DFT results

orthorhombic InPd<sub>2</sub> (Pnma), (111) top surface, current along [1-10], single crystal with fully diffuse surfaces | r²SCAN + a Boltzmann size-effect model (remark: not checked against measurements; its bulk resistivity comes from a calculation that missed its lab check) | 295 K resistivity of a square nanowire, 5 nm × 5 nm cross-section: 64.4 μΩ-cm | 295 K resistivity of a square nanowire, 10 nm × 10 nm cross-section: 41.3 μΩ-cm | 295 K resistivity of a square nanowire, 20 nm × 20 nm cross-section: 29.5 μΩ-cm